Task: estimate the r²SCAN+rVV10 result for the Zr₂HfN₃(10-11) surface (No. 164).
Answer: surface energy 2.4 J/m2

Task: estimate the r2SCAN meta-GGA result for the Pt₂ErSi₂(1 1 2) surface (No. 129).
Answer: surface energy 1.3 J/m2

Task: estimate the r2SCAN meta-GGA result for the (20-21) surface of LaIr3Ga2 (P6/mmm).
Answer: surface energy 1.6 J/m2

Q: What does r2SCAN meta-GGA give for the MoBi₁₄O₂₄(1 1 0) surface (No. 1)?
A: The surface energy is 0.2 J/m2.

Q: What does r²SCAN+rVV10 give for the BeCu₂GeTe₄(1 1 1) surface (No. 121)?
A: The surface energy is 0.5 J/m2.

Task: estimate the r²SCAN+rVV10 result for the Y₆GeS₄(0 2 3) surface (No. 63).
Answer: surface energy 1.2 J/m2

Task: estimate the DFT-LDA result for the Nb₃N(1 0 2) surface (No. 62).
Answer: surface energy 2.7 J/m2

Task: estimate the r²SCAN+rVV10 result for the selenium(IV) fluoride(1 0 2) surface (No. 19) (remark: perhaps lowered by a distortion).
Answer: surface energy 0.3 J/m2

Task: estimate the DFT (PBEsol) result for the (100) surface of CaRhBi (Pnma).
Answer: surface energy 0.8 J/m2

Task: estimate the r2SCAN meta-GGA result for the Ga₈HgMg₁₅P₈N₃₂(1 1 -1) surface (No. 1).
Answer: surface energy 1.5 J/m2

Q: What does DFT-LDA give for the (21-31) surface of AlTa11N12 (R32)?
A: The surface energy is 3.1 J/m2.

Task: estimate the DFT (PBEsol) result for the (001) surface of Cu15CdGa4 (P4/mmm).
Answer: surface energy 1.3 J/m2

Task: estimate the r2SCAN meta-GGA result for the double perovskite CaBa₂TeO₆(1 1 0) surface.
Answer: surface energy 1.2 J/m2

Task: estimate the r2SCAN meta-GGA result for the Al₂Th₂C₃(0 3 1) surface (No. 58).
Answer: surface energy 1.2 J/m2

Task: estimate the r2SCAN meta-GGA result for the (112) surface of MnCo5Ga6 (Immm).
Answer: surface energy 1.6 J/m2

Task: estimate the r2SCAN meta-GGA result for the PtPbTe(1 1 0) surface (No. 198).
Answer: surface energy 0.6 J/m2

Task: estimate the r2SCAN meta-GGA result for the PbLiF₃(02-21) surface (No. 161).
Answer: surface energy 0.5 J/m2

Task: estimate the r2SCAN meta-GGA result for the RhSrSi₂(1 0 2) surface (No. 11).
Answer: surface energy 0.9 J/m2

Q: What does r2SCAN meta-GGA give for the η-Fe₆W₆C(1 1 0) surface?
A: The surface energy is 3.2 J/m2.

Task: estimate the r2SCAN meta-GGA result for the Ni₃Zr₂(1 1 1) surface (No. 43) (spin-restricted).
Answer: surface energy 2.0 J/m2

Q: What does r2SCAN meta-GGA give for the Cd₂Rh₃Ni(0001) surface (No. 166) (spin-restricted)?
A: The surface energy is 1.6 J/m2.

Q: What does DFT (PBEsol) give for the Zr₂N(2 1 1) surface (No. 136)?
A: The surface energy is 2.3 J/m2.

Q: What does r2SCAN meta-GGA give for the (20-21) surface of Zr2MnFe3 (P63/mmc)?
A: The surface energy is 2.2 J/m2.

Q: What does r²SCAN+rVV10 give for the Ge₂Sb₂Se₅(0001) surface (No. 164)?
A: The surface energy is 0.2 J/m2.

Task: estimate the r2SCAN meta-GGA result for the Cu₂Li(1 1 1) surface (No. 227).
Answer: surface energy 1.2 J/m2

Q: What does r2SCAN meta-GGA give for the MgZn2-type Ni₃W₂Si(11-22) surface?
A: The surface energy is 3.0 J/m2.

Task: estimate the r2SCAN meta-GGA result for the GaEr₃S₆(0 1 0) surface (No. 58).
Answer: surface energy 0.7 J/m2

Task: estimate the r2SCAN meta-GGA result for the Ag₅Mg₂Li₂(1 1 2) surface (No. 139).
Answer: surface energy 0.9 J/m2

Q: What does r2SCAN meta-GGA give for the ZnZr₃N(0 1 1) surface (No. 63)?
A: The surface energy is 1.9 J/m2.

Task: estimate the r2SCAN meta-GGA result for the Al₂CaSi₆O₁₆(0 1 0) surface (No. 1).
Answer: surface energy 1.0 J/m2

Task: estimate the DFT (PBEsol) result for the molybdenum triboride(10-11) surface (No. 166).
Answer: surface energy 3.0 J/m2

Q: What does r2SCAN meta-GGA give for the Ti₇SiO₁₆(1 0 0) surface (No. 7)?
A: The surface energy is 1.1 J/m2.